Calculated properties

[RPBE//rev-vdW-DF2] reaction Mo((CH3)3CN)2(N(CH3)2)* → Mo((CH3)3CN)2* + N(CH3)2* on Si-terminated Mo3Si(110): forward barrier E_a,fwd, referenced to the adsorbed reactant = 0.84 eV
[optB88-vdW//rev-vdW-DF2] NH* + * → H* + N* on Rh(111), with * a surface site (remark: the same calculation in rev-vdW-DF2 missed its lab check): forward barrier E_a,fwd, referenced to the adsorbed reactant = 1.23 eV
[optB88-vdW//rev-vdW-DF2] the reaction SiHI2* → SiHI* + I* on Si-terminated NiSi2(111) (remark: the same calculation in rev-vdW-DF2 missed its lab check): forward barrier E_a,fwd, referenced to the adsorbed reactant = 0.59 eV
[optB88-vdW//rev-vdW-DF2] dissociation of cyclo[CH(SiH₂)CHCHCHCH]* into cyclo[CH(SiH)CHCHCHCH]* and H* on the Si-terminated PtSi(011) surface (axes b < a < c) (remark: the same calculation in rev-vdW-DF2 missed its lab check; the barrier may be too low, as DFT didn't follow the whole path): forward barrier E_a,fwd, referenced to the adsorbed reactant = 0.81 eV
[rev-vdW-DF2] H-transfer step from adsorbed AlH₃Br to the Mo(110) surface, AlH₃Br* → AlH₂Br* + H* (remark: this method missed its lab check; a bond is so stretched that an adsorbate may be little more than its pieces): forward barrier E_a,fwd, referenced to the adsorbed reactant = 0.06 eV
[rev-vdW-DF2] the reaction CH3CH2CH* → CH3CH2C* + H* on Ir(111) (remark: this method missed its lab check; the saddle is mainly another motion than the bond's breaking): forward barrier E_a,fwd, referenced to the adsorbed reactant = 0.06 eV
[optB88-vdW//rev-vdW-DF2] H-transfer step from adsorbed AlHCl₂ to the Ru(0001) surface, AlHCl₂* → AlCl₂* + H* (remark: the same calculation in rev-vdW-DF2 missed its lab check): forward barrier E_a,fwd, referenced to the adsorbed reactant = 0.09 eV, transition-state energy relative to the gas-phase reactant = -2.76 eV
[r²SCAN+rVV10//rev-vdW-DF2] CH₂N* dissociation to HCN* and H* on the Mo/N termination of β-Mo₂N(001) (remark: the same calculation in rev-vdW-DF2 missed its lab check): forward barrier E_a,fwd, referenced to the adsorbed reactant = 0.43 eV
[r²SCAN+rVV10//rev-vdW-DF2] the reaction Al(CH3CH(CH2)CH3)2(N(CH3)2)* → Al(CH3CH(CH2)CH3)(N(CH3)2)* + CH3CH(CH2)CH3* on Al-terminated Al3Ti(110) (remark: the same calculation in rev-vdW-DF2 missed its lab check): forward barrier E_a,fwd, referenced to the adsorbed reactant = 0.05 eV, transition-state energy relative to the gas-phase reactant = -1.90 eV
[optB88-vdW//rev-vdW-DF2] SiF₃I* dissociation to SiF₃* + I* on Ni-terminated δ-Ni₂Si(100) (cell axes ordered b < a < c) (remark: the same calculation in rev-vdW-DF2 missed its lab check; DFT didn't follow the whole path): forward barrier E_a,fwd, referenced to the adsorbed reactant = 0.33 eV, transition-state energy relative to the gas-phase reactant = -0.52 eV
[r²SCAN+rVV10//rev-vdW-DF2] the reaction cyclo[CH(SiCl)CHCHCHCH]* → (Cp)* + SiCl* on Si-terminated C49-TiSi2(021) (axes a < c < b) (remark: the same calculation in rev-vdW-DF2 missed its lab check): forward barrier E_a,fwd, referenced to the adsorbed reactant = 0.77 eV
[RPBE//rev-vdW-DF2] the reaction Zn(C2H5)(dmap)* → Zn(C2H5)* + dmap* on Cu(111), dmap: 1-dimethylamino-2-propoxide (remark: DFT didn't follow the whole path; the reactant is unbound in this method, so this means little): forward barrier E_a,fwd, referenced to the adsorbed reactant = 0.31 eV
[RPBE//rev-vdW-DF2] reaction Ni(dmap)2* → Ni(CH3N(CH3)CH2C(CH3)O)(dmap)* + H* on Al/Ni-terminated NiAl(110), dmap: 1-dimethylamino-2-propoxide: forward barrier E_a,fwd, referenced to the adsorbed reactant = 1.71 eV, transition-state energy relative to the gas-phase reactant = 1.42 eV
[RPBE//rev-vdW-DF2] the reaction AlCl3F* → AlCl3* + F* on Al-terminated RuAl(100): forward barrier E_a,fwd, referenced to the adsorbed reactant = 0.56 eV
[RPBE//rev-vdW-DF2] the reaction Al(C2H5)3* → Al(C2H5)2* + C2H5* on Al-terminated θ-CuAl2(001) precovered with 1.1 dmap per nm², 1.83 nm² cell, dmap: 1-dimethylamino-2-propoxide (remark: it may split as it lands; the saddle has no imaginary mode on a rigid slab; the saddle is mainly another motion than the bond's breaking): forward barrier E_a,fwd, referenced to the adsorbed reactant = 0.41 eV
[r²SCAN+rVV10//rev-vdW-DF2] the reaction SiHBr* → SiBr* + H* on Si-terminated tetragonal MoSi2(112) (remark: the same calculation in rev-vdW-DF2 missed its lab check; the barrier may be too low, as DFT didn't follow the whole path): forward barrier E_a,fwd, referenced to the adsorbed reactant = 0.68 eV